Simulation summary

* Ta5W3 in P4/mmm: r2SCAN, for the best-conducting or the mean polarisation (remark: above a zero of ε1 at 1.68 eV that is too damped to count) energy of the lowest plasmon for the best-conducting or the mean polarisation 23.92 eV
* SrPdIn6 in P4/mmm: r2SCAN, for the best-conducting or the mean polarisation (remark: above a zero of ε1 at 1.57 eV that is too damped to count) energy of the lowest plasmon for the best-conducting or the mean polarisation 11.21 eV
* Sr2Cu3Ga5 in Ibam: r2SCAN, for the best-conducting or the mean polarisation energy of the lowest plasmon for the best-conducting or the mean polarisation 12.77 eV
* CaCu6Ge2 in P4/mmm: r2SCAN, for the best-conducting or the mean polarisation (remark: above a zero of ε1 at 3.20 eV that is too damped to count) energy of the lowest plasmon for the best-conducting or the mean polarisation 14.64 eV
* FeCo6 in C2/m: r2SCAN, for the best-conducting or the mean polarisation (remark: above a zero of ε1 at 2.07 eV that is too damped to count) energy of the lowest plasmon for the best-conducting or the mean polarisation 15.39 eV
* GaTi4N3 in P63/mmc: r2SCAN, for the best-conducting or the mean polarisation (remark: above a zero of ε1 at 1.20 eV that is too damped to count) energy of the lowest plasmon for the best-conducting or the mean polarisation 13.70 eV